Computed values

- Be on B's site in free-standing monolayer h-BN: HSE06 (remark: depends on the cell's size; not checked against measurements) formation energy when neutral (from hcp Be and α-B) 3.97 eV